α-OTi(100), 9.7 Å film; r2SCAN; electron work function 2.62 eV; vs measured: OTi (phase not stated): work function = 4.7 eV (photoemission spectroscopy)
C6Si5Ta (P3m1, No. 156), Al dopant on a Si site (site 4 of 5), 1 in 20; PBEsol; electronic density of states near the Fermi level (within about 0.4 eV) 0.178 states/eV per atom
hexagonal close-packed Ti(0001), 13.9 Å film; RPBE (remark: doubtful: it includes the strain energy of another functional's geometry); surface energy 1.86 J/m²; vs measured: Ti (P63/mmc): mean surface energy = 1.7 J/m²
Ge2SeTe (P21/m), sheet, 1 layer; LDA; calculated band-gap energy 1.09 eV
Mo4Ta(0001) (R-3m, No. 166), 18.2 Å film; EAM (force field); surface energy 2.65 J/m²
CaCrO4(110) (I41/amd, No. 141), 5.2 Å film; B3LYP (remark: doubtful); E_vac − E_CBM 4.45 eV
GaAl4P2Sb3 (R3m), (11-20) surface, 6.2 Å film; PBE+D3; IP 4.83 eV
BrClH4MnO2 (Cm, No. 8); RPBE; largest on-site spin moment 4.435 Bohr magnetons
Ca2CuAl7 (Cmm2), Sn substituting for Al (site 5 of 5), 1 in 21; PBEsol; a-axis length 5.901 Å; unit-cell parameter b 5.908 Å; c-axis lattice parameter 11.35 Å; mean dopant–neighbour distance over the 5 closest atoms 2.729 Å; per-atom volume change ΔV/V0 1.496 %
thortveitite-type O7Si2Y2(110), 5.4 Å film; HSE06@PBE; IP 7.43 eV
CaClMoS2(100) (I-4m2, No. 119), 3.8 Å film; LDA; mean NN distance 2.322 Å; slab thickness between the outermost nuclei 4.962 Å; closest atom–atom distance 2.164 Å
Ta2O5 (Cmmm), (110) surface, 7.4 Å film; PBEsol; surface energy 0.66 J/m²
K3NbSe4 (R3c, No. 161); PBEsol; average electron effective mass 1.03 m_0
2H-Te2W (P63/mmc, No. 194), P dopant on a Te site, 1 in 16; rev-vdW-DF2; a-axis length 3.523 Å; c-axis lattice parameter 13.93 Å; mean dopant–neighbour distance over the 3 closest atoms 2.421 Å; per-atom volume change ΔV/V0 -1.931 %
ordered Ge0.25Si0.75 (P3m1, No. 156); r2SCAN; a-axis length 3.865 Å; c-axis lattice parameter 19.18 Å
Mg2AgAu (P4/mmm); WC (remark: doubtful: it includes the strain energy of another functional's geometry); mixing enthalpy with respect to Pm-3m MgAu and Pm-3m MgAg -5.930 meV/atom